First-principles data

hexagonal ordered W0.25Mo0.75Te0.5Se1.5 in P-6m2, #187 | r2SCAN+rVV10 | calculated least direct gap: 0.62 eV | calculated band gap with spin-orbit coupling: 0.40 eV